DFT-r2SCAN run on GeRhTe3, neutral Ge on the Te site in a sheet, 30-atom cell finished: computed widest gap in the density of states around EF = 0.537 eV, computed ε(lowest unoccupied) − ε(highest occupied) = 0.537 eV
DFT-HSE06 run on In4AlP2As3 in P1, neutral P-on-In antisite (site 3 of 4), 30-atom cell finished: computed widest gap in the density of states around EF = 0.571 eV, computed ε(lowest unoccupied) − ε(highest occupied) = 0.571 eV
DFT-HSE06 run on 2H-WTe2 in P63/mmc, no. 194, substitutional Ce on the W site, 1 in 8 finished: computed widest gap in the density of states around EF = 0.218 eV, computed ε(lowest unoccupied) − ε(highest occupied) = 0.000 eV; vs lab value: WTe2 (1T'): band gap = 0.06 eV (monolayer, film, epitaxial, approximate, spin-orbit gap, STS and ARPES)
DD-RSH-CAM run on Ca3SbBr3 in Pm-3m, no. 221, neutral vacancy on the Br sublattice, 28-atom cell finished: computed widest gap in the density of states around EF = 1.486 eV, computed ε(lowest unoccupied) − ε(highest occupied) = 1.421 eV, total magnetization of the cell = 1 μ_B, max. atomic spin moment ms = 0.039 μ_B
HSE06+D3(BJ) run on ZrSn4S6Se4 in P3m1, no. 156 finished: computed widest gap in the density of states around EF = 1.188 eV, computed ε(lowest unoccupied) − ε(highest occupied) = 1.188 eV
rVV10 run on Ge2Sb4STe7 in Pm finished: computed widest gap in the density of states around EF = 0.273 eV, computed ε(lowest unoccupied) − ε(highest occupied) = 0.273 eV
DFT-r2SCAN run on TiS2, 2D slab finished: computed widest gap in the density of states around EF = 0.348 eV, computed ε(lowest unoccupied) − ε(highest occupied) = 0.348 eV
HSE12s run on BeCu2SnTe4 in I-4, no. 82 finished: computed widest gap in the density of states around EF = 1.038 eV, computed ε(lowest unoccupied) − ε(highest occupied) = 1.038 eV
DFT-r2SCAN run on KNbO3 in P4mm, no. 99, substitutional Pb on the K site, 1 in 8 finished: computed widest gap in the density of states around EF = 2.124 eV, computed ε(lowest unoccupied) − ε(highest occupied) = 0.000 eV
DFT-HSE06 run on Ga3TeSeS, Cd substituting for Ga (next to 1 Ga and 3 Se) in a sheet, 1 in 18 (remark: doubtful: the result may owe much to the strain of another method's geometry) finished: computed widest gap in the density of states around EF = 2.096 eV
DFT-HSE06 run on Cd5ZnSe5Te in P3 finished: computed widest gap in the density of states around EF = 1.502 eV, computed ε(lowest unoccupied) − ε(highest occupied) = 1.502 eV
AK13 run on Cd7HgS4Se4 in P1 finished: computed widest gap in the density of states around EF = 1.940 eV, computed ε(lowest unoccupied) − ε(highest occupied) = 1.940 eV
r2SCAN+rVV10 run on Ba3W2O9 in R-3m, no. 166, substitutional Cs on the Ba site (site 2 of 2), 1 in 6 finished: computed widest gap in the density of states around EF = 3.135 eV, computed ε(lowest unoccupied) − ε(highest occupied) = 0.000 eV
DFT-HSE06 run on Cs3CdH5 in I4/mcm finished: computed widest gap in the density of states around EF = 3.655 eV, computed ε(lowest unoccupied) − ε(highest occupied) = 3.655 eV
MS1 run on Cd5ZnS5Te in Cm, no. 8, substitutional In on the Cd site (site 2 of 5), 6.67% In finished: computed widest gap in the density of states around EF = 0.737 eV, computed ε(lowest unoccupied) − ε(highest occupied) = 0.000 eV
DFT-PBEsol run on Li2CoGeS4 in Pc, no. 7, substitutional Al on the Co site, 1 in 4 (remark: doubtful) finished: computed widest gap in the density of states around EF = 0.390 eV
DFT-PBEsol run on Li18Th9As16Se2 in C2/m, middle pair finished: computed widest gap in the density of states around EF = 0.966 eV, computed ε(lowest unoccupied) − ε(highest occupied) = 0.000 eV
r2SCAN+rVV10 run on Bi2InSb3Te9 in P3m1, neutral Te vacancy (site 4 of 9), 45-atom cell finished: computed widest gap in the density of states around EF = 0.229 eV, computed ε(lowest unoccupied) − ε(highest occupied) = 0.229 eV
r2SCAN+rVV10 run on K2CdGeO4 in I-4, Pb substituting for Ge, 1 in 4 finished: computed widest gap in the density of states around EF = 2.200 eV, computed ε(lowest unoccupied) − ε(highest occupied) = 2.200 eV
DFT-HSE06 run on VTaO4 in P2/c, no. 13 (remark: doubtful) finished: computed widest gap in the density of states around EF = 2.553 eV
r2SCANh run on Sn2Ge4SeTe5 in Pm (remark: doubtful) finished: computed widest gap in the density of states around EF = 0.474 eV, computed ε(lowest unoccupied) − ε(highest occupied) = 0.474 eV
PBE0 run on KNa2Cu3P2 in R-3m, no. 166, substitutional Ag on the Cu site, 1 in 12 finished: computed widest gap in the density of states around EF = 1.906 eV, computed ε(lowest unoccupied) − ε(highest occupied) = 1.906 eV
r2SCAN+D3(BJ)-ATM run on HfSn2PtSe8, substitutional Ga on the Sn site (site 2 of 2) in a sheet, 1 in 6 finished: computed widest gap in the density of states around EF = 1.034 eV, computed ε(lowest unoccupied) − ε(highest occupied) = 0.000 eV
HSE12+SOC run on ordered ZnS0.25Se0.75 in Cm, no. 8 finished: computed widest gap in the density of states around EF = 2.671 eV, computed ε(lowest unoccupied) − ε(highest occupied) = 2.671 eV